r2SCAN predicts that La2YAl2 [Immm] has a volume of 28.5 Å³ per atom. r2SCAN gives CaSc₂Pt₃ intermetallic [P4/mmm, no. 123] a volume of 18.8 Å³ per atom. r2SCAN predicts that the lithium copper aluminum sulfide LiCuAl₂S₄ [I-4, no. 82] has a volume of 18.9 Å³ per atom. r²SCAN+rVV10 gives BaSeS [Cccm] a volume of 30.5 Å³ per atom. r2SCAN predicts that the cesium rubidium ruthenium fluoride CsRbRuF₆ [P312, no. 149] has a volume of 23.0 Å³ per atom. r2SCAN gives RbK3H4 [I4/mmm] a volume of 23.8 Å³ per atom. r2SCAN predicts that Mg₅CuZn intermetallic [P4/mmm, no. 123] has a volume of 19.7 Å³ per atom. r²SCAN+U gives Mn3Sn2V(PO4)6 [R3] a volume of 12.6 Å³ per atom.